DFT results

Within DFT (PBEsol), a (001)-oriented film of Cu4La3Pt2 (about 8 Å thick ({10-11} on the underlying hexagonal axes), with Ni for the outermost Cu) is found to have an average nearest-neighbor distance of 2.606 Å, a thickness d from the bottommost to the topmost atom of 5.330 Å and a nearest-neighbour distance from a substitution site to the rest of the slab of 2.532 Å.
Co replacing Ga in rock salt gallium nitride in Fm-3m (12.5% Co) was studied in hybrid DFT (HSE06), where its calculated maximum bandgap in the neighbourhood of the Fermi energy equals 1.542 eV and its calculated energy separation between the highest filled and lowest empty states equals 1.542 eV. Experiment gives undoped GaN (P63mc) a band gap of 3.39 eV (300 K).
La substituting for Hf in Hf2Cr3Si in P63/mmc (1 in 12) was studied in AM05, where its density of electronic states g(E) within roughly 0.4 eV on either side of the Fermi level equals 0.921 states/eV per atom.
Within DFT (PBEsol), the (11-20) surface of trigonal BaBi2Li2Sr in P-3m1 (7.4 Å film) is found to have an EA of 3.11 eV.
Within DFT (r2SCAN), Co replacing Rh in orthorhombic As2NbRh in Pnma (1 in 8) is found to have a lattice constant a of 5.685 Å, a length of lattice vector b of 3.553 Å, a lattice parameter c of 12.81 Å, an average distance from the dopant site to its 5 nearest neighbors of 2.421 Å and a volume change per atom of -0.802 %.
Within vdW-DF-C09, the (110) surface of tetragonal MoNb2Ni in P4/mmm (6.8 Å film) is found to have a density of electronic states g(E) within roughly 0.2 eV on either side of the Fermi level of 1.014 states/eV per atom.
Zn replacing Al in tetragonal AlCrCu in P4/nmm (1 in 8) was studied in DFT (r2SCAN), where its ΔE_sub equals 0.70 eV.
A neutral vacant Si site (site 3 of 3) in monoclinic ordered Si0.5Sn0.5 in P2/m (24-atom cell, Sn-rich) was studied in MACE-MPA-0 (machine-learned potential), where its E_form equals 0.36 eV.
The (001) surface of tetragonal Ag4Se5Sn in I4/m (8.2 Å film) was studied in BEEF-vdW, where its WF equals 5.21 eV.
A neutral In interstitial in SrAg4In8 in C2/m (26-atom cell, from the pure elements) was studied in SevenNet-l3i5 (machine-learned potential), where its E_form equals 0.73 eV.
Within DFT (PBEsol), IrPTe in P213 is found to have an E_f of -0.55 eV/atom.
O replacing P (next to 3 Al and 1 In) in monoclinic Al3As2InP2 in Cm (1 in 8) was studied in hybrid DFT (HSE06), where its lattice constant a equals 13.13 Å, its length of lattice vector b equals 3.951 Å, its lattice parameter c equals 7.001 Å and its volume change per atom equals -2.643 %.
Within DFT (r2SCAN), Ni replacing Cu in rhombohedral Cu3Se3Y in R-3 (1 in 12) is found to have a total spin magnetic moment of the cell of 1 μ_B and a highest spin magnetic moment among all atomic sites of 0.861 μ_B.
The (110) surface of tetragonal InNb5 in P4/mmm (9.6 Å film) was studied in HISS (remark: doubtful: it includes the strain energy of another functional's geometry), where its specific surface energy equals 2.28 J/m^2.
The (100) surface of monoclinic AgInSn3 in C2/m (9.2 Å film) was studied in DFT (PBEsol), where its WF equals 3.99 eV.
Within r²SCAN+rVV10, a neutral vacant Al site (4-fold site) in monoclinic Al2AsIn4N5 in Cm (36-atom cell) is found to have a density of electronic states g(E) within roughly 0.4 eV on either side of the Fermi level of 0.159 states/eV per atom.
Within PBE0, Ru replacing Ta in M'-gadolinium tantalate (1 in 4) (remark: doubtful) is found to have a calculated maximum bandgap in the neighbourhood of the Fermi energy of 3.288 eV.
Within DFT (PBEsol), neutral antisite Zn on the Sc sublattice in tetragonal Pt2ScZn in I4/mmm (32-atom cell, from the pure elements) is found to have an E_form of 1.78 eV.
A (001) film of TiSe2 (about 8 Å thick) was studied in sX-LDA, where its VBM depth below vacuum equals 5.84 eV.
Cd substituting for Cu in CaCuO2 in P4/mmm (25% Cd) was studied in r²SCAN+rVV10, where its density of electronic states g(E) within roughly 0.4 eV on either side of the Fermi level equals 0.140 states/eV per atom.
The (100) surface of tetragonal Cr3Rh4 in I4/mmm (5.3 Å film) was studied in r²SCAN+rVV10 (remark: doubtful: the cells may differ in a second way, such as a distortion that only some of them made, so their differences needn't come from the stated change), where its WF equals 4.80 eV.
Within PET-OMAD-S (machine-learned potential), the (010) surface of orthorhombic AuMg2Y in Cmcm (15.2 Å film) is found to have a specific surface energy of 0.95 J/m^2.
Pt replacing Cr (12-fold site) in monoclinic CrLaOSe2 in C2/m (1 in 6) was studied in MS-PBEl (remark: doubtful: it includes the strain energy of another functional's geometry), where its ΔE_sub equals 2.94 eV.
Within hybrid DFT (HSE06), a neutral C interstitial in HfZr4Ag in P4/mmm (24-atom cell) is found to have a density of electronic states g(E) within roughly 0.4 eV on either side of the Fermi level of 0.734 states/eV per atom.